At the GGA-PBEsol level, CuDy2O4 [I4/mmm] shows a density of states within about 0.2 eV of the Fermi level of 2.187 states/eV per atom, a spin polarisation near the Fermi level of -96.33 % and a largest spin moment on one atom of 4.870 μB. At the DFT-LDA level, Zr2Ir2Al3Ga [Cm] (+3% biaxial strain in the (010) plane) shows a density of states within about 0.2 eV of the Fermi level of 0.443 states/eV per atom. According to optPBE-vdW, Y2RuZnC [P4/mmm] (+1% biaxial strain in the (100) plane) has a density of states within about 0.2 eV of the Fermi level of 0.336 states/eV per atom, an energy relative to the unstrained cell of 3.645 meV/atom and a mean in-plane stress, positive in tension of 3.018 GPa. At the HSEsol level, InMn4Zr [F-43m] (spins parallel) shows a density of states within about 0.2 eV of the Fermi level of 0.356 states/eV per atom, a spin polarisation near the Fermi level of 35.60 % and a largest spin moment on one atom of 3.459 μB.